First-principles data

Crystal & Space group & System & Functional & Result \\
\hline
PuSe$_2$ (plutonium diselenide) & P4/nmm & (001)-plane biaxial strain: +1.5%, cell clamped out of plane & DFT (r2SCAN) & net spin moment 1.6 μB/atom \\
InGa2AlAs4 & Pm & +1.5% uniaxial strain along [100] & PBE0@PBE & calculated energy band gap 1.5 eV \\
Co$_3$Ru$_3$Al$_5$Ge (cobalt ruthenium aluminum germanide) & Cmm2 & - & DFT (PBEsol) & formation energy -0.6 eV/atom \\
NaCl-type cadmium(II) selenide & - & ε_[001] = +1.5%, uniaxial & AM05 & D(E) averaged from about 0.2 eV below to about 0.2 eV above E$_F$ 0.303 states/eV per atom; mean Fermi speed 4.075 10⁵ m/s; ΔE vs. the undeformed cell 1.078 meV/atom; σ (uniaxial, tension positive) 1.190 GPa \\